According to PBEsol on r2SCAN+rVV10 geometries, the Sr4Ti3O10 member of the Ruddlesden-Popper homologous series ((001) film at 0% biaxial strain, space group Cmce, the ideal Ruddlesden-Popper cell's axes a ≤ b) (remark: not checked against measurements; its symmetry isn't settled) has an average BEC of Sr along a of 2.47 e, a mean Born effective charge Z*bb of Sr of 2.47 e, a mean strontium Born dynamical charge along c of 2.67 e, an average BEC of Ti along a of 7.14 e, a mean Born effective charge Z*bb of Ti of 7.14 e and a mean titanium Born dynamical charge along c of 6.19 e.

According to HSE06 on r2SCAN geometries, an In atom (with a share of the trapped electrons; neighbours O at 2.17, 2.21 and 2.27 Å; nearest metal In at 2.89 Å; 3.73 Å from the defect) at interstitial H (charge -1; as a hydroxyl; nearest metals Zn at 2.4 Å, Zn at 2.4 Å, Ga at 2.5 Å, Zn at 2.6 Å and Ga at 2.8 Å) in amorphous indium gallium zinc oxide with an atomic ratio of In:Ga:Zn = 4:2:3 (remark: such values missed their lab check, which had only other elements; a learned potential made the glass; it may ionize in a larger cell; metals trap two of the electrons, and in HSE06 such forms are almost never as stable as charge +1) has a ¹¹⁵In quadrupolar coupling constant C_Q of 321 MHz and a ηQ of 0.60.

At the RPBE on rescaled rev-vdW-DF2 geometries level, Si in place of one Rh atom 3.3 Å below the Si-terminated MnP-type RhSi(011) surface (axes b < a < c) (remark: the same calculation in rev-vdW-DF2 missed its lab check on pure metals; a whole plane shifted sideways, so it may depend on the slab's size) shows an E_sub (Si replacing Rh, solid Si and Rh as references) of 2.39 eV.

According to r2SCAN+rVV10, an m-ZrO2 (001) slab in vacuum (P21/c, 6 cation layers) (2 Cl in place of one O, substitution density 1 per 27 Å² on each surface) (remark: not checked against measurements) has an average Bader charge on the cations of cation plane 1, counting inwards from the surface (mean of the two sides) of 2.59 e, an average Bader charge on the cations of cation plane 2, counting inwards from the surface (mean of the two sides) of 2.67 e and an average Bader charge on the cations of cation plane 3, counting inwards from the surface (mean of the two sides) of 2.68 e.

According to B3LYP-D4/C-PCM with no outer waters, [Fe(C3H6NO3)(H2O)4]²⁺(aq) (octahedral, sextet, ligand bound by 1 alcohol O and 1 carboxyl O, protonated at amine N; ligand, in any protonation state: L-serinate) has a bond length from Fe to the ligand's alcohol O of 1.840 Å, a Fe–O(carboxyl) bond length of 1.982 Å, a r_min(Fe–O_water) of 2.112 Å and a d_max(Fe–OH2) of 2.153 Å.

At the LC-ωPBE-D3(BJ)/SMD//B3LYP-D4 with no outer waters level, the aqueous equilibrium [VO(OH)3] + H4SiO4 ⇌ [VO(H3SiO4)(OH)2] + H2O (ligand, in any protonation state: silicate) (remark: not checked against measurements, and ωB97M-V/SMD's mean absolute error on binding constants is 8.1 log units) shows a base-10 logarithm of the equilibrium constant at 25 °C of 0.2.

According to TASK on r2SCAN geometries, Sb-doped Si (Fd-3m, 7.7×10²⁰ cm⁻³, 1.56 at.% substitutional Sb) (periodically doped with neutral impurities, r2SCAN cell parameters from before doping, excluding SOC) (remark: not checked against measurements) has a number of free electrons per dopant atom of 1.

At the r2SCAN-D4//ωB97X-D3(BJ) level, the gas-phase dissociative ionization e⁻ + dmbd → CH3C(CH2)CCH2⁺ + CH3 + 2 e⁻ (parent molecule: 2,3-dimethyl-1,3-butadiene) shows a 0 K thermochemical threshold energy of 10.84 eV.